Computed values

Formula	Space group	Case	Functional	Remark	Result
orthorhombic PbO	-	isolated sheet, 3 layers	DFT (r2SCAN)	-	electron affinity 2.27 eV
Y3Ru	Pnma	-	DFT (PBEsol)	-	volume 25.6 Å³ per atom
PtNiSi2	Pmc21	(010) surface, 11.7 Å film	DFT (r2SCAN)	doubtful: it includes the strain energy of another functional's geometry	surface energy 2.19 J/m²
Ag5O6I	R-3c	neutral H interstitial defect (H(i)), 24-atom cell, from the pure elements	SevenNet-l3i5+D3(BJ) (machine-learned potential)	-	formation energy -0.19 eV